First-principles data

crystal	space group	system	method	remark	electron affinity [eV]
Bi2Sb2Te5Se	Cm	2D sheet, number of layers: 2	PBE+D3(BJ)	doubtful	4.67